At the RPBE level, a sheet of WPt2O6 shows a WF of 6.89 eV.